Simulation summary

Within PET-OMat-S (machine-learned potential), trigonal Ge$_{6}$S$_{3}$Se$_{2}$Te [P3m1, #156] is found to have an incompressibility of 35 GPa. Within PBE+D3(BJ), a neutral titanium vacancy ($\mathrm{V_{Ti}}$) in trigonal HfTiPtSe$_{6}$ [P3m1, #156] (calculated in a cell of 36 atoms) is found to have a density of states within about 0.4 eV of the Fermi energy of 0.301 states/eV per atom.